First-principles data

1. Hf2IrSi2 [Immm]: PET-MAD-S 1.6 (machine-learned potential) Hill-averaged shear modulus GH 84.22 GPa, Young's modulus E in the Hill approximation 214.4 GPa, Hill-averaged Poisson ratio 0.273, longitudinal wave velocity of the polycrystalline aggregate 4.658 km/s, polycrystalline transverse sound velocity 2.603 km/s, elastic Debye temperature θD 341.1 K
2. Ba2Zn2Se3S [Pm]: GGA-PBEsol Hill-averaged shear modulus GH 13.42 GPa, Young's modulus E in the Hill approximation 34.44 GPa, BaZnSe2–BaZnS2 mixing energy (P42/m endmembers as reference) 0.199 meV per atom, Hill-averaged Poisson ratio 0.284, longitudinal wave velocity of the polycrystalline aggregate 3.240 km/s, polycrystalline transverse sound velocity 1.781 km/s
3. Na4H8InBO8Cl2 [P-4m2]: SevenNet-l3i5 (machine-learned potential) Hill-averaged shear modulus GH 16.15 GPa, Young's modulus E in the Hill approximation 41.61 GPa, max. Γ phonon freq. (computed cell) 3573 cm^-1, Na2H4BO4Cl–Na2H4InO4Cl mixing energy (P4/nmm endmembers as reference) 0.978 meV per atom, Hill-averaged Poisson ratio 0.288, longitudinal wave velocity of the polycrystalline aggregate 4.740 km/s
4. YSc4N5 [I4/m]: GGA-PBEsol Hill-averaged shear modulus GH 152.1 GPa, Young's modulus E in the Hill approximation 364.1 GPa, elastic modulus C11 404.9 GPa, elastic modulus C12 99.56 GPa, elastic modulus C13 99.15 GPa, elastic modulus C33 395.6 GPa